Simulation summary

formula  space group  case  method  remark  result
Pb<sub>2</sub>SiC  P3m1, #156  -  vdW-DF-cx  -  N(E) within ~0.2 eV of E<sub>F</sub> 0.445 states/eV per atom
GaH<sub>3</sub> (gallium trihydride)  Immm, #71  -  r2SCAN+D3(BJ)  -  N(E) within ~0.2 eV of E<sub>F</sub> 0.120 states/eV per atom
V<sub>6</sub>PtCd  Pm-3, #200  -  r2SCAN meta-GGA  doubtful: the average over energy may be far from the value at the Fermi level itself, and can even change the other way  N(E) within ~0.2 eV of E<sub>F</sub> 1.258 states/eV per atom
NbRuCo<sub>2</sub>  P4/mmm, #123  on the lattice of VRuCo2  DFT (PBEsol)  -  N(E) within ~0.2 eV of E<sub>F</sub> 0.897 states/eV per atom; Fermi-surface average of v<sub>F</sub> 3.732 10⁵ m/s; largest local magnetic moment (spin contribution) 0.000 μ_B
Pd2Sn3  P-3m1  on the lattice of Pd2Ga3  LAK  -  N(E) within ~0.2 eV of E<sub>F</sub> 0.353 states/eV per atom
ZrTiSe<sub>2</sub>Te<sub>2</sub>  P3m1, #156  +1% uniaxial strain along [11-20]  rVV10  -  N(E) within ~0.2 eV of E<sub>F</sub> 0.366 states/eV per atom; total energy per atom referenced to zero strain 0.544 meV atom⁻¹; uniaxial tensile stress (negative in compression) 0.662 GPa
CsBiN  C2/m  -1% biaxial strain in the (010) plane  DFT (PBEsol)  -  N(E) within ~0.2 eV of E<sub>F</sub> 0.513 states/eV per atom; total energy per atom referenced to zero strain 0.386 meV atom⁻¹; direction-averaged in-plane stress σ<sub>ip</sub> (positive for tension) -0.205 GPa
BaPdLiGa  R3m, #160  -  DFT-LDA  -  N(E) within ~0.2 eV of E<sub>F</sub> 0.739 states/eV per atom; Fermi-surface average of v<sub>F</sub> 3.254 10⁵ m/s
LaY<sub>5</sub>Al<sub>4</sub>  P4/mmm, #123  -  r2SCAN meta-GGA  -  N(E) within ~0.2 eV of E<sub>F</sub> 0.585 states/eV per atom
Zr<sub>2</sub>InMg  P4/mmm, #123  -  r2SCAN meta-GGA  -  N(E) within ~0.2 eV of E<sub>F</sub> 0.838 states/eV per atom; Fermi-surface average of v<sub>F</sub> 3.432 10⁵ m/s; free-carrier plasma energy averaged over all directions 4.057 eV; in-plane Drude plasma frequency 4.576 eV; intraband plasma energy for polarisation parallel to the c axis 2.737 eV; directionally averaged resistivity–mean free path product 12.79 10⁻¹⁶ Ω m²
Ti<sub>3</sub>S<sub>2</sub>Te<sub>4</sub>  P3m1, #156  -  rVV10  -  N(E) within ~0.2 eV of E<sub>F</sub> 0.522 states/eV per atom; G<sub>VRH</sub> 18.63 GPa; E<sub>Hill</sub> 47.14 GPa; C<sub>11</sub> 87.61 GPa; C<sub>12</sub> 26.20 GPa; C<sub>13</sub> 14.53 GPa
MoNb  Fd-3m, #227  -  HSE06 hybrid DFT  doubtful  N(E) within ~0.2 eV of E<sub>F</sub> 0.570 states/eV per atom; Fermi-surface average of v<sub>F</sub> 8.719 10⁵ m/s
In4Sb3As  P3m1  -  HSE06 hybrid DFT  -  N(E) within ~0.2 eV of E<sub>F</sub> 0.021 states/eV per atom
Au<sub>2</sub>Te<sub>2</sub>S  C2/m, #12  -  optB86b-vdW  -  N(E) within ~0.2 eV of E<sub>F</sub> 0.249 states/eV per atom
TiRhPdAg  Pmmm  on the lattice of ZrRhPdAg  HSE06 hybrid DFT  -  N(E) within ~0.2 eV of E<sub>F</sub> 0.217 states/eV per atom; Fermi-surface average of v<sub>F</sub> 3.968 10⁵ m/s
Au<sub>5</sub>Si  P-62m, #189  -  HISS+SOC  -  N(E) within ~0.2 eV of E<sub>F</sub> 0.265 states/eV per atom